According to DFT (PBEsol), a sheet of PbSiAs2 (remark: doubtful) has an electron affinity χ of 3.70 eV. At the DFT (PBEsol) level, a 2D slab of HfTiS4 (with the lattice vectors of HfTiSe4) shows an electron affinity χ of 5.65 eV.